First-principles data

Task: estimate the LAK on r2SCAN geometries result for a Zn atom (bonded to 5 O at 1.95 to 2.31 Å) in amorphous InGaZnO4 with a low mass density of 5.53 g cm⁻³ (quenched structure 2, no defects) (remark: such values missed their lab check; a learned potential made the glass).
Answer: quadrupole coupling C_Q of ⁶⁷Zn -23.1 MHz

Q: What does LAK on r2SCAN geometries give for a Zn atom (bonded to 4 O at 1.96 to 2.04 Å) in amorphous In-Zn oxide (In:Zn = 1:3) (defect-free, quenched sample 3) (remark: such values missed their lab check; a learned potential made the glass)?
A: The quadrupole coupling C_Q of ⁶⁷Zn is 17.0 MHz.